When gaseous NbF5(py) (name: pentafluoro(pyridine)niobium) is calculated with ωB97X-D3(BJ), the max. bond angle F-Nb-N is 180 degrees.